r2SCAN meta-GGA gives a free-standing 1.03 nm thick (100) film of OsSi [Pm-3m] (7 atomic layers, both faces Si-terminated) (remark: magnetic here, unlike the bulk, perhaps spuriously; functionals differ widely on its moments) a density of states at the Fermi level of 0.333 states/(eV atom).
r2SCAN+rVV10 gives one Ar atom in a-WO3 (at one cell's bottleneck, centred 2.71 Å from the nearest atom of the undisturbed glass, closest contact Ar to O 2.97 Å) (remark: a learned potential made the glass; its cells are open ones, with large voids; a lower path may be missing; the top is approximate, as no saddle converged) a length of the activated jump of 3.5 Å, a maximum displacement of any glass atom between the initial and final states of the hop of 0.0 Å, a migration energy E_m for that individual jump from its shallower side, computed with coarser settings of 0.05 eV and an E_m of that single hop from its lower-energy site (coarser settings) of 0.10 eV.
r2SCAN+rVV10//rev-vdW-DF2 predicts that SiH2I2* → SiHI2* + H* on TaSi2(10-12), Si-terminated, 7.9 CH3O nm⁻² precoverage (1.53 nm² cell) (remark: the same calculation in rev-vdW-DF2 missed its lab check on clean surfaces' barriers; the layer has a lower arrangement that the search missed; the surface itself rearranges; counts from the reactant's rearranged layer; the top may be too high, as its layer is in a higher form than the reactant's; the search may have missed a lower arrangement of the layer; may include a further rebuilding of the surface; it binds differently on the clean surface; the clean surface's value is doubtful) has a transition-state energy relative to that on the clean surface, both referenced to the gas phase of 2.30 eV.
r2SCAN meta-GGA gives an O-vacancy–F complex near the interface of SiO2 on the basal polar faces of 4H-SiC (2.6 Å into the amorphous SiO2 from interface 1, the Si face, (0001), of 4H-SiC against SiO2) (remark: one site in one model; not checked against measurements) an energy gained on binding a free F atom with the Fermi level at the top of the 4H-SiC valence band of 5.82 eV.
r2SCAN molecular dynamics gives the recoil ejection of F from the surface of a-InGaZnO4 dosed with 6.0 HF per nm², starting from the bare surface (kick along the outward normal to the F atom, which has 1 F-Zn and 1 F-In bonds to the surface and lies 0.38 Å below the highest atom, 1.16 nm² cell at 0 K, one trajectory after a recoil of 6.129 eV) (remark: the fragment may still share charge with the slab where its flight was stopped; a learned potential made the glass) a magnetisation integrated within the F's atomic spheres at t = 65.42 fs of 0.38 μB.
RPBE on r2SCAN geometries predicts that Be on W's site in WN [Pm-3m] (rich limits set by the pure elements or spontaneous vacancies, ignoring other compounds) (remark: not checked against measurements) has a defect formation energy of dissolved Be, W-rich chemical potentials, bulk Be reference of 1.82 eV and a defect formation energy of dissolved Be, N-rich chemical potentials, bulk Be reference of 1.34 eV.
DD-PBE0 on r2SCAN geometries predicts that an additional Ag atom in carbon-doped oxide (SiCOH) with one methyl per Si atom (mean over cells' lowest sites) (remark: not checked against measurements; the glass is a bond-switching model; this method may prefer other sites) has a (2+/+) thermodynamic transition level above the valence band edge of 0.30 eV.
rev-vdW-DF2 gives the reaction Ir(EtCp)(cod)* + H* → Ir(cod)* + EtCpH* on Ir(211) precovered with 5.5 H per nm² (1.82 nm² cell, EtCpH: 1-ethylcyclopentadiene, cod: 1,5-cyclooctadiene) (remark: this method missed its lab check on clean surfaces' barriers; the barrier may be far too high, as the path may not begin at the reactant's lowest pose; the clean surface's value is doubtful; the barrier may be too low, as DFT didn't follow the whole path; the clean surface was searched harder than the layer; only an estimate, as no saddle converged; the clean surface's cell may differ in width) a transition-state energy relative to that on the clean surface, both referenced to the gas phase of 2.88 eV.
r2SCAN+rVV10 gives rock-salt SrO with 8 Ba for Sr in 16 formula units (one quasi-random cell, stress-free, space group P1, pseudocubic axes a ≤ b ≤ c) (remark: not checked against measurements) a unit cell parameter a of 5.339 Å, a cell parameter along the b axis of 5.340 Å, a lattice parameter c of 5.340 Å, a V_f.u. of 38.06 Å^3 and a largest deviation of α, β or γ from 90° of 0.2 °.
r2SCAN+rVV10 gives a Br atom (bonded to Ti, and to Al of the surface; Br-Ti 2.77 Å, Br-surface Al 2.39 Å; one of 2 alike) of intact adsorbed TiBr4 on clean α-Al2O3(0001) (coverage 0.73 per nm²) (remark: partly dissociated, with a bond stretched by over 18%) a z − z(top heavy atom of the adsorbate-free surface) of 2.5 Å.
PBEsol on HSE06 geometries predicts that In on Ga's site next to Li on Ga's site in wurtzite GaN [P63mc] (charge 0, spin 1, about C1 symmetry, nucleus: Ga with 4 N at 1.92 to 1.94 Å, 1.94 Å from the atom with the most spin) (remark: the isotropic part lacks core polarization) has an A_iso(⁶⁹Ga) of -35.5 MHz and a ⁶⁹Ga anisotropic hyperfine parameter b (A∥ = a + 2b) of 1.00 MHz.
HSE06 hybrid DFT gives substitutional B on the Si site in zircon-type ZrSiO4 (remark: a charge may not be stable; the carriers may be the host's own; the host's gap may be too narrow; not checked against measurements) a (2+/+) thermodynamic transition level above the valence band edge of 0.21 eV and a (2+/+) thermodynamic transition level below the conduction band edge of 6.25 eV.
GGA-PBEsol predicts that a substitutional scandium impurity at the Σ5 (210)[001] symmetric tilt grain boundary in face-centered cubic copper (one Sc atom per 0.14 nm² of boundary, pulled along its normal at 0 K with the lateral lattice held, 30-site bicrystal 3.6 Å across at its narrowest with boundaries 12 Å apart, strain counted from the clean bicrystal's length, tension positive) has an axial stress at an applied strain of 0% of -2.9 GPa, an axial stress at an applied strain of 3% of 3.4 GPa, an axial stress at an applied strain of 6% of 8.7 GPa, an axial stress at an applied strain of 9% of 11.4 GPa, an axial stress at an applied strain of 12% of 12.5 GPa and an axial stress at an applied strain of 15% of 12.7 GPa.
rev-vdW-DF2 predicts that the band of the O-H stretch of hydrogen-bonded OH bonded to Si (one mode per cell) at the reacting site after the step O-HfCl2(OH)* + H2O → O-HfCl(OH)2* + HCl (earlier: HfCl4 binds at O-H and loses Cl as HCl, then H2O replaces the grafted group's Cl with OH, releasing HCl) on (101) surface of α-cristobalite SiO2 with 4.9 Q³ silanols/nm² (1.6 nm² cell) (remark: not checked against measurements; the product may have lower forms) has an infrared intensity I_⊥ (per cell, field perpendicular to the surface plane) of 270 km/mol.
PBE0-D3(BJ)//ωB97X-D3(BJ) predicts that the pre-reaction complex of the gas-phase ligand exchange IrH3F3 + AlH3 → IrH4F2 + AlH2F (quartet) (remark: not checked against measurements; a species has a lower, rearranged form; strong spin-orbit coupling is left out; a species is a high-lying quartet, not what would really form) has a ΔH(298 K) relative to separated reactants of -269.0 kJ/mol.
rev-vdW-DF2 gives the reaction Co(EtCp)2* → Co(EtCp)* + (EtCp)* on Co(0001) (remark: this method puts whole depositions too far uphill) a Δ_rE for separately adsorbed species of -1.31 eV.
rev-vdW-DF2 gives Rh(cyclo[C(CH2)CHCHCHCH])(chd) at Rh(100) (chd: 1,3-cyclohexadiene) (remark: an adsorbate's ring lies on the surface, and has nearly left its metal; some starts fell apart, so it may be short-lived) a shortest Rh-Rh bond length at the adsorbate/surface interface of 2.51 Å, a minimum bond length from adsorbed-species carbon to surface rhodium of 2.12 Å, a maximum Rh-C bond length within the adsorbate of 2.19 Å and a length of the longest C-C bond within the adsorbed species of 1.53 Å.
harmonic transition-state theory on optB88-vdW//rev-vdW-DF2 predicts that the reaction Ru(acac)2(CO)2* → Ru(acac)2(CO)* + CO* on Ru(10-15) precovered with 10.6 B per nm² (1.69 nm² cell, acac: acetylacetonate) (remark: the same calculation in rev-vdW-DF2 missed its lab check on clean surfaces' barriers; the surface itself rearranges; the search may have missed a lower arrangement of the layer; DFT didn't follow the whole path; may be too fast, as any rise to the separated fragments isn't counted) has a base-10 logarithm of the forward reaction rate constant in s⁻¹ at 200 °C of 5.5, a base-10 logarithm of the forward reaction rate constant in s⁻¹ at 300 °C of 6.9, a base-10 logarithm of the forward reaction rate constant in s⁻¹ at 400 °C of 7.9 and a log10 of the reactive sticking probability at 300 °C of 0.0.
harmonic transition-state theory on r2SCAN+rVV10//rev-vdW-DF2 gives the reaction NH3* → NH2* + H* on Mo(110) precovered with 1.1 PhMe per nm² (1.75 nm² cell) (remark: the same calculation in rev-vdW-DF2 missed its lab check on clean surfaces' barriers; any barrier to entering the layer is left out) a log10(reaction probability per collision from the gas) at 300 °C, site blocking by the layer ignored of -0.1.
r2SCAN+rVV10 gives the ligand transfer F* + Al(CH3)3 → CH3* + AlF(CH3)2, which hands CH3 to a top Ga atom (originally bonded to 3 F and 2 O) on fluorinated β-Ga2O3 (010) surface with an F coverage of 11.6 nm⁻² (1.37 nm² cell) (remark: this method missed its lab check on barriers; a bond has opened before the start, over an unknown barrier; the saddle may be that of another motion; the surface is metastable, as it has a lower form) an energy of the TS referenced to the separated reactants of -2.18 eV and an E_TS − E_products(ads) of 0.75 eV.
r2SCAN meta-GGA predicts that a defect pair of substitutional Lu on the Hf site and an interstitial Cu atom in monoclinic HfO2 (charge +2, atom: Lu with 7 O at 2.14 to 2.31 Å, part of the defect) has a ground-state q_Bader(Lu) of 2.22 e.
ωB97M-V/SMD//B3LYP-D4 gives the aqueous reaction of HF with GeF3-NH2 (a model cluster for the oxidised surface of germanium nitride) that breaks the Ge–N bond (3 further explicit waters, etchant at 1 mol/L, associative path) (remark: this method missed its lab check) a Gibbs free energy barrier at 25 °C (largest rise from the reactants or any preceding minimum) of 93.2 kJ/mol and a log10 of the per-bond transition state theory rate in s⁻¹ at 25 °C in 1 M etchant of -3.5.
HSE06 hybrid DFT predicts that Ni on C's site in C [Fd-3m] (charge +1, spin 1/2, about C2v symmetry, nucleus: C with 3 C at 1.47 to 1.52 Å and 1 Ni at 1.75 Å, 1.75 Å from the atom with the most spin, mean of 2 alike) has a ¹³C isotropic hyperfine parameter a_iso of 42.8 MHz, a ¹³C anisotropic hyperfine parameter b (A∥ = a + 2b) of 30.3 MHz, a N↑ − N↓ in the atom's Voronoi cell of 0.238 electrons, a N_s↑ − N_s↓ in the atom's PAW sphere of 0.011 electrons and a local p-channel spin population (PAW-sphere projection) of 0.158 electrons.
GGA-PBEsol predicts that Fe on Ag's site at the 1/2⟨110⟩ edge dislocation in cubic Ag [Fm-3m, cubic] (Burgers vector 1/2⟨110⟩, line along ⟨112⟩, glide plane (111), one defect per 9.9 Å of line) has a distance between Fe and its closest neighboring atom at the core of 2.66 Å, a Löwdin charge on Fe at the dislocation core of 0.28 e, a Hirshfeld moment on the Fe atom at the dislocation core of 2.94 μB, a lowest-energy site to core center distance of 5.5 Å and an excess Voronoi volume of the lowest-energy site, evaluated in the undecorated dislocation core of -2.0 %.